DFT results

r²SCAN (on a learned potential's structure, transmission mesh ang: 130) predicts that a Σ13(320) grain boundary in Cu with its roomy atom taken out and its tight atom taken out, in a 2-fold cell has a specific grain boundary resistance of 0.116 fΩ m².